Computed values

YNiSi$_{2}$ (Cmcm, orthorhombic) by r²SCAN → density 5.24 g/cm³, energy above competing phases -30 meV/atom, cohesive energy 5.40 eV/atom, states at Fermi level 0.34 per eV per atom
arsenic pentasulfide (Fdd2, orthorhombic) by DD-RSH-CAM with spin-orbit coupling → calculated band gap 3.86 eV [experimental value: As2S5 (amorphous): optical gap 2.2 eV (optical absorption edge)]
Mn5Co6Si (Immm) by r²SCAN+DMFT at 600 K with a fixed double counting, paramagnetic, from the conductivity under 0.5 eV → plasma energy of the conductivity under 0.5 eV by DMFT 3.85 eV
(11$\bar{2}$0)-oriented Sc$_{2}$RuAl$_{3}$ surface (P6$_{3}$/mmc, hexagonal) by r²SCAN → work function 3.94 eV
Mg$_{2}$ZrSn (Fm$\bar{3}$m, cubic) by r²SCAN → density 4.89 g/cm³, energy above competing phases 499 meV/atom, cohesive energy 2.91 eV/atom, states at Fermi level 0.92 per eV per atom
pseudowollastonite-type barium germanate by r²SCAN with the gap of HSE06, with independent particles → film's extinction coefficient k at 193 nm 0.16, film's refractive index n at 193 nm 2.05
(107)-oriented AgZnInTe$_{3}$ surface (I$\bar{4}$2d, tetragonal) by r²SCAN+rVV10 (remark: perhaps lowered by a distortion) → surface energy 0.46 J/m²
brownmillerite-type Sr$_{2}$In$_{2}$O$_{5}$ by r²SCAN → hydrostatic piezoelectric coefficient 0.1 pC/N, least principal strain coefficient in a field along the polar axis -8.03 pC/N, largest piezoelectric shear coefficient 15.1 pC/N, largest coupling of a shear thickness vibration 7.6 %